Calculated properties

| compound | symmetry | theory | ν of the strongest IR band [1/cm] | intensity of the strongest infrared line [km/mol] | sum of infrared (IR) band intensities [km/mol] | highest polar longitudinal optical phonon frequency [1/cm] |
|---|---|---|---|---|---|---|
| titanium tantalum oxide (TiTaO4) | Cmmm | PBEsol+U | 242 | 2398 | 9035 | 800 |
| RbH3P2O6 | P-1 | DFT-r2SCAN | 1822 | 5375 | 21574 | 2946 |
| yttrium silver bismuth sulfide (Y4AgBiS8) | R3m | r²SCAN+rVV10 and r²SCAN | 208 | 1823 | 6611 | 352 |
| Ba4LiSb3O12 | Im-3m | DFT-r2SCAN | 251 | 7883 | 15598 | 735 |
| BaBi2O6 | P-31m | DFT-r2SCAN | 434 | 2965 | 5366 | 572 |
| Sr3Al4O9 | P-1 | DFT-r2SCAN | 772 | 1016 | 9195 | 909 |
| TlC3H2S | P-1 | DFT-r2SCAN | 1108 | 173 | 816 | 3172 |
| GeO2N | Pm | r²SCAN+rVV10 and r²SCAN | 824 | 367 | 1509 | 2409 |
| BaH2SiP4O14 | P-1 | DFT-r2SCAN | 2732 | 7505 | 23398 | 2837 |
| gamma-sodium ferrite | - | r²SCAN+U and HSE06 | 637 | 1031 | 2264 | 756 |
| gurimite (barium orthovanadate) | - | DFT-r2SCAN | 799 | 4415 | 8899 | 935 |
| nickel oxide (Ni5O6) | C2/m | r²SCAN+U and HSE06 | 533 | 1518 | 5573 | 642 |
| Zn4SiS6 | Cc | DFT-r2SCAN | 578 | 457 | 3770 | 604 |
| neodymium manganese aluminum sulfide (Nd3MnAlS7) | P63 | r²SCAN and HSE06 | 205 | 839 | 6154 | 496 |
| orthorhombic silver chromate | - | DFT-r2SCAN | 850 | 1332 | 3785 | 911 |
| bismuth indium gallium sulfide (BiIn2GaS6) | P21/m | r²SCAN+rVV10 and r²SCAN | 139 | 818 | 4697 | 414 |